r²SCAN gives Ta substituting for Al at the Σ3 (112)[11̄0] symmetric tilt grain boundary in RhAl with the CsCl structure (substituting on the most open Al site, one solute atom per 0.87 nm²) (remark: not checked against measurements) an E_seg vs. substitutional solute in bulk RhAl (E_seg < 0: segregation favored) of -0.69 eV.